DFT results

Formula & System & Theory & Remark & Result \\
\hline
reaction Ru(C2H5)Cp(CO)2* + H* → RuCp(CO)2* + C2H6* on Ru(0001) precovered with 7.5 H per nm² & 1.59 nm² cell & harmonic transition-state theory on RPBE//rev-vdW-DF2 & the path may rise further; only an estimate, as no saddle converged; may be too fast, as any rise to the separated fragments isn't counted & log10 of the forward rate constant in site⁻¹ s⁻¹ at 200 °C and unit coverages 2.5; log10 of the forward rate constant in site⁻¹ s⁻¹ at 300 °C and unit coverages 4.4; log10 of the forward rate constant in site⁻¹ s⁻¹ at 400 °C and unit coverages 5.8 \\
MoOCl₄* → MoCl₄* + O* on Mo(110) already carrying 8.0 × 10¹⁴ Cl adatoms/cm² & 1.12 nm² cell & harmonic transition-state theory on rev-vdW-DF2 & this method missed its lab check on clean surfaces' barriers; the layer rearranges into a higher form than its reference, and a lower one may exist; an adsorbed state may be short-lived; may be too fast, as any rise to the separated fragments isn't counted & log10 of the forward rate constant in s⁻¹ at 200 °C 8.4; log10 of the forward rate constant in s⁻¹ at 300 °C 9.3; log10 of the forward rate constant in s⁻¹ at 400 °C 9.9 \\
CH₃C(C)CH₃(a) → CH₃C(C)CH₂(a) + H(a) on the Rh(111) facet & - & harmonic transition-state theory on optB88-vdW//rev-vdW-DF2 & the same calculation in rev-vdW-DF2 missed its lab check on barriers & log10 of the forward rate constant in s⁻¹ at 200 °C 5.5; log10 of the forward rate constant in s⁻¹ at 300 °C 6.8; log10 of the forward rate constant in s⁻¹ at 400 °C 7.7; log10 of the backward rate constant in site⁻¹ s⁻¹ at 300 °C and unit coverages 7.1 \\
loss of Cl from Al(N(CH₃)₂)3Cl* to form Al(N(CH₃)₂)3* + Cl* on the NiAl(110) facet with a mixed aluminum–nickel top layer & - & harmonic transition-state theory on RPBE//rev-vdW-DF2 & - & log10 of the forward rate constant in s⁻¹ at 200 °C 10.0; log10 of the forward rate constant in s⁻¹ at 300 °C 10.7; log10 of the forward rate constant in s⁻¹ at 400 °C 11.2; log10 of the backward rate constant in site⁻¹ s⁻¹ at 300 °C and unit coverages 5.7 \\
the reaction Ir(CH2CHCH2)(CO)3* + O* → Ir(CH2CHCH2)(CO)2* + CO2* on Ir(211) & - & harmonic transition-state theory on rev-vdW-DF2 & this method missed its lab check on barriers; a lower path, on which other bonds change too, may exist; the barrier may be far too high, as the path may not begin at the reactant's lowest pose; only an estimate, as no saddle converged & log10 of the forward rate constant in site⁻¹ s⁻¹ at 200 °C and unit coverages -6.0; log10 of the forward rate constant in site⁻¹ s⁻¹ at 300 °C and unit coverages -2.7; log10 of the forward rate constant in site⁻¹ s⁻¹ at 400 °C and unit coverages -0.4; log10 of the backward rate constant in site⁻¹ s⁻¹ at 300 °C and unit coverages -13.7 \\
CH₃CH(CH₂)OH(a) → CH₃C(CH₂)OH(a) + H(a) on the Ni(111) facet & - & harmonic transition-state theory on r2SCAN+rVV10//rev-vdW-DF2 & the same calculation in rev-vdW-DF2 missed its lab check on barriers & log10 of the forward rate constant in s⁻¹ at 200 °C 11.4; log10 of the forward rate constant in s⁻¹ at 300 °C 11.6; log10 of the forward rate constant in s⁻¹ at 400 °C 11.8; log10 of the backward rate constant in site⁻¹ s⁻¹ at 300 °C and unit coverages 7.1 \\